formula; space group; functional; color coordinate L*; CIELAB a* (+ red, − green); colour coordinate b*; chroma C*
V2MoRh; P4/mmm; DFT (r2SCAN); 84; 2; 4; 5